Calculated properties

Q: What does r2SCAN+rVV10 give for atomic N adsorbed on α-quartz SiO2(0001) with 9.7 F per nm² (coverage 0.70 per nm²) (remark: at best metastable, as a reacted form is lower in r2SCAN+rVV10)?
A: The shortest adsorbate-surface N(ads)···Si(surf) contact (non-bonded) is 3.46 Å.

Q: What does transition-state theory on HSE06-D3(BJ)//r2SCAN+rVV10 give for the reaction O-H* + GeF4 → O-GeF3* + HF (first ligand exchange) on hydroxylated m-HfO2(-111) with 2.3 terminal and 2.3 bridging OH per nm² (cell area 1.31 nm²) (remark: r2SCAN+rVV10 missed its lab check on barriers; other bonds change too)?
A: The base-10 log of the elementary-step rate constant, in s⁻¹, from the adsorbed initial state at 100 °C is -1.2, the base-10 log of the elementary-step rate constant, in s⁻¹, from the adsorbed initial state at 200 °C is 1.6, the base-10 log of the elementary-step rate constant, in s⁻¹, from the adsorbed initial state at 300 °C is 3.4 and the base-10 log of the elementary-step rate constant, in s⁻¹, from the adsorbed initial state at 400 °C is 4.7.

Q: What does HSE06 on r2SCAN geometries give for a Zn atom (bonded to 4 O; 3.92 Å from the defect) at interstitial H (charge -1; as H on metal; nearest metals In at 1.8 Å, Zn at 2.0 Å, Ga at 2.7 Å, In at 2.8 Å and Zn at 2.9 Å) in amorphous In-Ga-Zn oxide (In:Ga:Zn = 3:1:2) (remark: such values missed their lab check; a learned potential made the glass; usually not the lowest form at this charge; includes a lasting rearrangement of the glass)?
A: The ⁶⁷Zn NQCC (C_Q) is -20.9 MHz.

Q: What does DD-r2SCAN give for In on Sn's site next to In on Sn's site in rutile SnO2 in P42/mnm (in its lowest form at each charge) (remark: the pair may not be bound; not checked against measurements)?
A: The lowest eigenvalue of the elastic dipole tensor in charge state -2, with the Fermi level at the VBM (positive for lattice expansion) is 13.4 eV, the elastic dipole P_mid (intermediate eigenvalue, positive for outward expansion of the crystal), charge -2, E_F = VBM is 14.0 eV and the largest elastic dipole eigenvalue at charge -2, Fermi energy at the valence-band maximum (positive if the lattice expands) is 16.0 eV.

Q: What does binary-encounter-Bethe (BEB) theory on G0W0 levels//ωB97X-D3(BJ) give for gaseous GaH(OH2) (name: aquahydridogallium) (remark: not checked against measurements)?
A: The position of the maximum in the electron ionisation cross-section is 68 eV.

Task: estimate the LAK on r2SCAN geometries result for a Zn atom (bonded to 4 O at 1.90 to 2.02 Å) in amorphous Ga-Zn mixed oxide with a molar Ga-to-Zn ratio of 2:1 (non-defective cell, melt-quench realization 4) (remark: such values missed their lab check; a learned potential made the glass).
Answer: ⁶⁷Zn NQCC (C_Q) 12.3 MHz

Q: What does hybrid DFT (HSE06) give for V_Si with 3 H atoms added, near the interface of Si4O5N2 on Si(001) (1.0 Å from interface 1 on the Si side) (remark: one site in one model; this method missed its lab check)?
A: The isotropic 29Si hyperfine splitting constant of the atom bearing the most spin density, in the 0 charge state is -300.9 MHz.

Q: What does RPBE give for diffusion of the pair of substitutional Mo and a vacancy on Al sites along the Σ5 (210)[001] symmetric tilt grain boundary in L12 Al3Sc (remark: not checked against measurements)?
A: The migration activation energy E_a,m parallel to [001] is 1.23 eV, the migration activation energy E_a,m parallel to [1-20] is 1.77 eV, the lowest activation energy for migration along the boundary minus that in the bulk is -0.68 eV and the migration barrier in the easiest direction minus the bulk's, plus the segregation energy is -1.85 eV.

Task: estimate the DD-r2SCAN result for a defect pair of the nitrogen vacancy and scandium at the aluminum position in wurtzite aluminium nitride (most stable configuration of each charge state) (remark: not checked against measurements).
Answer: lowest eigenvalue of the elastic dipole tensor in charge state +1, with the Fermi level at the VBM (positive for lattice expansion) 3.5 eV, elastic dipole P_mid (intermediate eigenvalue, positive for outward expansion of the crystal), charge +1, E_F = VBM 6.1 eV and largest elastic dipole eigenvalue at charge +1, Fermi energy at the valence-band maximum (positive if the lattice expands) 8.9 eV

Q: What does r2SCAN with HSE06 band edges give for vanadium (V, which isn't a vacancy) on Sc's site in cubic Sc2O3 in Ia-3 (on the 24d site with 6 O neighbours at a mean 2.12 Å) (remark: a further charge may be stable; this method missed its lab check)?
A: The most positive stable charge is 2 e and the lower end of the stable charge-state range is -1 e.

Task: estimate the RPBE result for Cu diffusion along the Σ3 (112)[1-10] symmetric tilt grain boundary in fcc Rh (remark: the same calculation in r2SCAN missed its lab check).
Answer: E_m of the Cu–vacancy complex on Rh sites, ∥ [1-10] 0.82 eV, E_m of the Cu–vacancy complex on Rh sites, ∥ [11-1] 0.90 eV, E_m(Cu_i) along [1-10], interstitial or interstitialcy 0.80 eV and E_m(Cu_i) along [11-1], interstitial or interstitialcy 1.28 eV

Task: estimate the hybrid DFT (HSE06) result for As on Ga's site with added H near the interface of Al2O3 on As-terminated In0.5Ga0.5As(001) (5.5 Å into the In0.5Ga0.5As from interface 1, the upper As-terminated (001) face of In0.5Ga0.5As against Al2O3) (remark: one site in one model; shallow levels aren't counted; the passivant doesn't stay bonded at the defect).
Answer: q (E_VBM ≤ E_F ≤ E_CBM, In0.5Ga0.5As) 1 e

Q: What does RPBE//r2SCAN+rVV10 give for the reaction HCl(g) → Cl(surface) + 1/2 H2(g) on initially bare CoSi2(111), ending in a Si-Co-Si trilayer, after adsorbing 0.9 Cl per nm² (1.10 nm² cell) (remark: not checked against measurements)?
A: The average reaction energy from zero to this coverage is -0.57 eV.

Q: What does LAK ΔSCF on r2SCAN geometries give for an In atom (neighbours O at 2.10, 2.11, 2.12, 2.15 and 2.17 Å; nearest metal Zn at 3.09 Å; 2.48 Å from the defect) at an O vacancy (charge +2; the missing O was bonded to 3 In and 1 Zn; nearest metals In at 2.0 Å, Zn at 2.2 Å, In at 2.4 Å, In at 2.5 Å and In at 3.5 Å) in amorphous In-Zn mixed oxide with a molar In-to-Zn ratio of 1:1 (remark: not checked against measurements; a learned potential made the glass; without the cell's charged background, about 0.2 eV higher per unit of positive charge)?
A: The In 3d binding energy relative to the average for indium in the defect-free film is 0.45 eV.

Task: estimate the hybrid DFT (HSE06) result for B on Mg's site next to a vacancy of Mg in MgO in Fm-3m (charge 0, spin 1/2, about Cs symmetry, nucleus: Mg with 6 O at 2.03 to 2.14 Å, 2.14 Å from the atom with the most spin, mean of 2 alike, the higher in isotropic coupling's size of 2 such) (remark: HSE06, which gave the structure, may spread the hole too far).
Answer: magnesium-25 quadrupole coupling constant eQV_zz/h 3.68 MHz, quadrupolar asymmetry parameter η_Q 0.74, site spin magnetisation (Voronoi-cell integration) -0.006 electrons, l = 0 projected spin population in the atom's PAW sphere -0.001 electrons, spin-up minus spin-down p occupation in the atom's PAW sphere -0.001 electrons and d-orbital spin population in the atom's PAW sphere -0.001 electrons

Q: What does HSE06 on r2SCAN geometries give for an O atom (bonded to 2 In and 2 Zn; 3.58 Å from the defect) at interstitial H (charge -1; as a hydroxyl; nearest metals Ga at 2.3 Å, Zn at 2.3 Å, Zn at 2.6 Å, Zn at 2.7 Å and Zn at 2.8 Å) in amorphous In-Ga-Zn-O (In:Ga:Zn = 1:3:6) (remark: such values missed their lab check; a learned potential made the glass; metals trap two of the electrons, and in HSE06 such forms are almost never as stable as charge +1)?
A: The ¹⁷O quadrupolar coupling constant C_Q is -2.21 MHz.

Q: What does hybrid DFT (HSE06) give for a defect pair of an oxygen interstitial and zirconium at the indium position in bixbyite diindium trioxide in Ia-3, no. 206 (charge 0, spin 1/2, on the In site with 6 O at a mean 2.19 Å, about C1 symmetry, nucleus: O with 1 Zr at 2.08 Å, 1 O at 2.09 Å and 2 In at 2.09 to 2.19 Å, 2.09 Å from the atom with the most spin) (remark: this charge is never the stable one)?
A: The ¹⁷O A-tensor eigenvalue of smallest magnitude is -12.7 MHz, the intermediate-magnitude principal value of the ¹⁷O hyperfine tensor is -13.2 MHz, the ¹⁷O principal hyperfine coupling constant (largest in magnitude) is -208 MHz and the core contribution to the ¹⁷O Fermi contact term is 56.7 MHz.

Task: estimate the DD-PBE0 on HSE06 geometries result for Cd on Ga's site next to interstitial H in zinc-blende GaP in F-43m (charge -1, spin 1/2, about C3v symmetry, nucleus: Cd with 4 P at 2.50 to 2.68 Å, part of the defect, 4.18 Å from the atom with the most spin) (remark: this charge is never the stable one).
Answer: site spin magnetisation (Voronoi-cell integration) 0.158 electrons

Q: What does r2SCAN+rVV10 give for the reaction Ga(CH3)3(g) → Ga(CH3)2* + CH3* (dissociative adsorption) at the two atoms of one dimer (bare Si and bare Si) on otherwise Cl-covered Si(001)-2×1 (2.36 nm² cell) (remark: its k-points omit Γ, so the gap may be too wide)?
A: The pre-reaction HOMO level of the slab relative to E_vac is -6.06 eV and the pre-reaction slab LUMO (vs. vacuum) is -4.90 eV.

Task: estimate the ωB97X-D3(BJ) result for the transition state of the gas-phase protolysis GeCl4 + CH3SH → GeCl3SCH3 + HCl (singlet path).
Answer: H-Cl distance (forming bond) 1.70 Å and Mayer bond order between the bond-forming H and Cl atoms 0.34

Task: estimate the r2SCAN on HSE06 geometries result for a defect pair of yttrium at the zirconium position and nitrogen at the oxygen position in monoclinic zirconium(IV) oxide (charge +1, spin 1/2, on the O site with 3 Zr at a mean 2.09 Å, about C1 symmetry, nucleus: Zr with 7 O at 2.07 to 2.32 Å, 3.19 Å from the atom with the most spin) (remark: the isotropic part lacks core polarization; in a test radical the isotropic part was over 25% off the all-electron value).
Answer: ⁹¹Zr anisotropic hyperfine coupling constant b (A∥ = a + 2b) -1.84 MHz

Task: estimate the TASK result for substitutional iron (Fe_Ga) near the interface in an amorphous Al2O3-on-InGaZnO4 stack, both layers amorphous (0.4 Å from interface 2 in a-InGaZnO4, coordinated by 5 O) (remark: one site in one model; shallow levels aren't counted).
Answer: stable charge state at the a-InGaZnO4 VBM 1 e and stable charge state with the Fermi level at the conduction band minimum of a-InGaZnO4 0.00 e

Task: estimate the DFT (PBEsol) result for the band of the bend of CH bonded to two C and two Mo (mixed with the C-C stretch of CH bonded to two C and two Mo; C-C stretch of CH bonded to two C and Mo; the 2nd highest in wavenumber of 7 such; one mode per cell) at the reacting site before the step C5H5* + H* → CpH (earlier: CpH dissociates at a bond to H) on Mo(110) with no preadsorbed species (1.1 nm² surface cell) (remark: such values missed their lab check in r2SCAN+rVV10).
Answer: ν̃_harm 1249 cm^-1

Q: What does r2SCAN ΔSCF on r2SCAN+rVV10 geometries give for an F atom (bonded to C, and to Ti of the surface; one of 2 alike) of intact adsorbed hexafluorobutadiene on bare TiN(100) (coverage 0.86 per nm²) (remark: not checked against measurements; partly dissociated, with a bond stretched by over 18%; at best metastable, as a reacted form is lower)?
A: The core-level F 1s binding-energy shift (relative to F bonded to C in gaseous C4F6, which has several such atoms, after adding the adsorbate-free surface's work function) is -6.58 eV, the initial-state part of the F 1s shift (relative to F bonded to C in gaseous C4F6, which has several such atoms, after adding the adsorbate-free surface's work function) is -3.10 eV and the final-state (screening) part of the F 1s shift (relative to F bonded to C in gaseous C4F6, which has several such atoms, after adding the adsorbate-free surface's work function) is -3.48 eV.